W (Im-3m), ledge along [01-1] characteristic of vicinal planes tilted towards (111) from the (211) face, vicinal (855), 11.8 Å terraces, step height 1 ML, no reconstruction, W site with CN = 7 for r_cut = 3.28 Å by DFT (PBEsol) => outward displacement from the bulk site (normal to the vicinal surface) -0.27 Å, mean change in its bond lengths from the bulk -4.4 %, centre of its occupied d states (relative to the Fermi level) -2.13 eV
Rh (Fm-3m), kink in the [1-10]-directed step bounding the (110) terrace, unreconstructed, from vicinal (15 17 -3), kink spacing 8.0 Å, terrace width 10.1 Å, averaged over Rh atoms with coordination number 11 (cutoff 3.20 Å) by DFT (PBEsol) => outward displacement from the bulk site (normal to the vicinal surface) 0.02 Å, mean change in its bond lengths from the bulk -0.5 %, centre of its occupied d states (relative to the Fermi level) -2.99 eV
Sc (P63/mmc), (01-12) slab, 15.4 Å thick slab, relaxed (1×1) surface, cleaved between atomic layers 1.29 Å apart, Sc atom 1.90 Å below the topmost atom by r2SCAN meta-GGA (remark: a lower, probably false magnetic state was set aside) => outward displacement from the bulk site -0.16 Å, lateral displacement from the bulk site 0.01 Å, shortest Sc-Sc distance 3.149 Å
Ta (Im-3m), kink in the [1-11]-directed step bounding the (110) terrace, Ta atom with coordination number 7 (cutoff 3.41 Å) on the unreconstructed (11 7 -2) vicinal surface, kink spacing 7.6 Å, terrace width 9.0 Å by DFT (PBEsol) => outward displacement from the bulk site (normal to the vicinal surface) -0.33 Å, mean change in its bond lengths from the bulk -5.1 %, centre of its occupied d states (relative to the Fermi level) -1.56 eV
Co (P63/mmc), step along [-12-10] (that of faces tilted towards (0001)) on the (10-11) surface, unreconstructed, terrace ending in a close pair of planes, one layer high, from the vicinal (10-12) surface with terraces 5.5 Å wide, second lowest-energy edge termination in PBEsol, whose least coordinated atom is Co with 7 neighbours, for the Co atom with 7 neighbours within 2.92 Å by DFT (PBEsol) => outward displacement from the bulk site (normal to the vicinal surface) -0.14 Å, mean change in its bond lengths from the bulk -2.1 %, centre of its occupied d states (relative to the Fermi level) -1.97 eV, atomic magnetic moment 1.77 μB
HfC (Fm-3m), (111) slab, outermost C atom on the C-terminated side of a relaxed Hf/C-terminated slab, 16.1 Å thick, 1×1 surface cell, interlayer spacing 1.34 Å at the cut by r2SCAN meta-GGA (remark: r2SCAN probably overstates the clean faces' magnetism; may depend on the slab's thickness) => outward displacement from the bulk site -0.76 Å, lateral displacement from the bulk site 1.89 Å, Bader charge -1.19 e, shortest C-C distance 1.91 Å, atomic magnetic moment 0.02 μB
PbSe (Fm-3m), (110) slab, Se atom 1.94 Å beneath the outermost atom of a relaxed 1×1 slab, Pb–Se-terminated on both sides, thickness 17.5 Å, interlayer spacing 2.18 Å at the cleavage plane by r2SCAN meta-GGA => outward displacement from the bulk site 0.14 Å, lateral displacement from the bulk site 0.06 Å, Bader charge -0.91 e, shortest Se-Pb distance 2.9 Å
PdSi (Pnma), (001) slab, MnP-type structure (b < a < c), 18.4 Å slab relaxed in a 1×1 cell, cleaved between atomic planes 0.89 Å apart, Si-terminated on both sides, outermost Si atom by r2SCAN meta-GGA => outward displacement from the bulk site -0.11 Å, lateral displacement from the bulk site 0.05 Å, Bader charge 0.56 e, shortest Si-Pd distance 2.432 Å